DFT results

formula, space group, system, method, density of states within about 0.2 eV of the Fermi level [states/eV per atom]
monoclinic HfN₄Nb₂Ta, P2/m, at 5 GPa, r2SCAN meta-GGA, 0.374